DFT (PBEsol) run on GaAl₃As₄ (gallium aluminum arsenide) in #38, uniaxial [100] strain of +1.5% (remark: doubtful) finished: long-wavelength refractive index (mean over directions) = 3.255; vs experimental value: Al0.75Ga0.25As (alloy, F-43m): refractive index 3.027 (film, at 1550 nm, m-line grating coupling)
DFT (PBEsol) run on Al1 As1 In3 P3 in #156 (remark: doubtful) finished: long-wavelength refractive index (mean over directions) = 3.361